The reaction O-H* + HfCl4 → O-HfCl3* + HCl at a full inhibitor layer of bis(dimethylamino)dimethylsilane (bound by SiMe2(NMe2)2 + H* → SiC4H12N* + C2H7N; 0.7 per nm²) on methyl-terminated amorphous SiO₂ with residual OH (2.8 Si-CH₃ and 1.4 OH per nm²), a model of SiOCH (1.45 nm² surface unit cell) was studied in rev-vdW-DF2//r2SCAN+rVV10 (remark: not checked against measurements; one patch of a glass that a learned potential made; the slab may have a lower form), where its ETS − E(separated reactants) equals 0.29 eV, its activation barrier from the adsorbed state equals 0.71 eV, its transition-state energy difference between the inhibited and uninhibited surfaces (inhibited − uninhibited, each at its best site) equals 0.50 eV, its energy of the adsorbed products relative to the separated reactants equals 0.02 eV and its overall reaction energy, separated reactants to separated products equals 0.33 eV.

Within ωB97M-V//ωB97X-D3(BJ), the gas-phase dissociative ionization e⁻ + SiMe2(OEt) → SiMe(OEt)⁺ + CH3 + 2 e⁻ (remark: not checked against measurements) is found to have a thermodynamic threshold energy at 0 K of 9.91 eV.

InMe2(OiPr) adsorbed on hydroxylated α-Al2O3(0001), with 15.3 bridging OH per nm² (molecular adsorption, coverage 0.73 nm⁻²) was studied in r2SCAN+rVV10, where its adsorbate charge state from Bader charge analysis (net charge, electron gain negative) equals -0.01 e and its adsorbate-induced shift of the vacuum level equals 0.51 eV.

Within r2SCAN+rVV10 on r2SCAN geometries, one Ca atom dissolved in the fluorosilicate dielectric (SiOF) with 7% F (charge 0 e, most stable site in each amorphous cell, cell-averaged) (remark: not checked against measurements; the glass is a bond-switching model) is found to have a solution energy referenced to bulk Ca of -0.68 eV and an incorporation energy relative to an isolated Ca atom of -2.91 eV.

gaseous BF2Br⁻ (doublet, anion of: bromodifluoroborane) was studied in ωB97X-D3(BJ) (remark: the ion is at best metastable), where its r(B-F) (center to ligand) equals 1.380 Å, its B-Br internuclear distance equals 2.149 Å, its bond angle ∠(Br–B–F) equals 109 deg and its angle subtended at B by two F atoms equals 112 deg.

Within DFT (PBEsol), Sn migration by the interstitial mechanism in diamond-cubic Ge (Fd-3m) (path: the lowest for long-range travel, charge +2) (remark: a rival form or path lies close; the same calculation in r2SCAN missed its lab check) is found to have a minimum eigenvalue of ΔPij = Pij(saddle) − ⟨Pij(ground state)⟩, averaged over orientations, P being the elastic dipole tensor (positive for expansion) of -1.6 eV, an intermediate principal value of the saddle-point elastic dipole tensor relative to the orientation-averaged ground state (positive = expansive) of -1.3 eV and a largest principal value of the saddle-point elastic dipole tensor relative to the orientationally averaged ground-state dipole tensor (positive for lattice expansion) of -1.3 eV.

the gas-phase dissociative ionization e⁻ + ZrCl2(OH)2 → ZrCl2(OH)⁺ + OH + 2 e⁻ was studied in r2SCAN-D4//ωB97X-D3(BJ) (remark: not checked against measurements), where its thermodynamic threshold energy at 0 K equals 12.61 eV.

Within HSE06 on r2SCAN geometries, an O atom (bonded to 2 In, 1 Ga and 1 Zn; 3.10 Å from the defect) at an O vacancy (charge +2; the missing O was bonded to 1 In, 1 Ga and 2 Zn; nearest metals Zn at 2.3 Å, In at 2.7 Å, Zn at 2.7 Å, Ga at 2.9 Å and Ga at 3.3 Å) in amorphous oxide with a metal composition of In:Ga:Zn = 3:1:2 (remark: such values missed their lab check; a learned potential made the glass) is found to have a ¹⁷O NMR quadrupolar coupling parameter C_Q of 3.70 MHz.

Within r2SCAN+rVV10, a single Na adatom on free-standing pristine monolayer 1H-MoS₂ under 4% biaxial tensile strain (in its adsorbed configuration) (remark: the spin state depends on the k-mesh) is found to have a Hirshfeld-partitioned spin magnetization on Na of 0.00 Bohr magnetons and a total spin magnetic moment of 1 Bohr magnetons.

Within HSE06 hybrid DFT, the Nᵢ defect in beta-silicon nitride (charge +2, spin 1/2, about Cs symmetry, nucleus: N with 1 N at 1.17 Å and 2 Si at 1.94 Å, part of the defect, 1.17 Å from the atom with the most spin) is found to have a smallest-magnitude principal value of the ¹⁴N hyperfine tensor of 12.4 MHz, an intermediate-magnitude principal value of the ¹⁴N hyperfine tensor of -14.1 MHz, a largest-magnitude principal value of the ¹⁴N hyperfine tensor of -21.3 MHz and a core-polarization contribution to the ¹⁴N isotropic hyperfine coupling constant of -5.87 MHz.

Within ωB97M-V//ωB97X-D3(BJ), the gas-phase dissociation MoOCl(OiPr)⁺ → MoO(OiPr)⁺ + Cl (remark: not checked against measurements) is found to have a 0 K dissociation energy of 3.74 eV.

Within CCSD(T)//ωB97X-D3(BJ), the gas-phase dissociative ionization e⁻ + RhI4 → RhI3 + I⁺ + 2 e⁻ (remark: not checked against measurements; includes a large, rough spin-orbit shift; a ground state's spin is unsure) is found to have a thermodynamic threshold energy at 0 K of 11.58 eV.

An O atom (bonded to 2 In and 1 Ga; 3.08 Å from the defect) at an O vacancy holding two H (charge +2; as one H on metal and a hydroxyl; the missing O was bonded to 2 In and 2 Zn; nearest metals In at 2.0 Å, Zn at 2.2 Å, In at 2.4 Å, Zn at 2.7 Å and Zn at 3.1 Å) in amorphous oxide with a metal composition of In:Ga:Zn = 3:1:1 was studied in r2SCAN meta-GGA (remark: not checked against measurements; a learned potential made the glass; without the cell's charged background, about 0.2 eV higher per unit of positive charge; with the core hole its sign may differ), where its O 1s binding energy shift in the initial-state approximation, relative to the O mean in the pristine film equals 0.35 eV and its defect-induced initial-state shift in the O 1s binding energy of the same atom equals 0.06 eV.

the reaction HMe-amd* → Me-amd* + H* on Al/Ir-terminated IrAl(110) (HMe-amd: N,N'-dimethylacetamidine, Me-amd: N,N'-dimethylacetamidinate) was studied in rev-vdW-DF2 (remark: this method missed its lab check), where its ETS − EIS, with the adsorbed reactant as initial state equals 0.44 eV and its apparent activation energy relative to the gas-phase reactant equals -1.23 eV.

the coincidence interface of Ru(0001) with TiN(001) (16:11 surface unit cells, twist angle 4.3°, in-plane strain in TiN of 3.1% and -0.2%) was studied in RPBE (remark: the same calculation in r2SCAN missed its lab check; an idealized interface), where its work of adhesion per unit area equals 1.43 J/m2.

A free-standing 1.85 nm thick (100) film of Ag (Fm-3m) (9 atomic layers, 300 K, current along [011], by projection on atomic spheres) was studied in r2SCAN meta-GGA, where its proportion of the total ballistic conductance G_bal in atomic plane 1, counting from the top equals 10.2 %, its proportion of the total ballistic conductance G_bal in atomic plane 2, counting from the top equals 10.8 %, its proportion of the total ballistic conductance G_bal in atomic plane 3, counting from the top equals 11.6 %, its proportion of the total ballistic conductance G_bal in atomic plane 4, counting from the top equals 11.6 % and its proportion of the total ballistic conductance G_bal in atomic plane 5, counting from the top equals 11.9 %.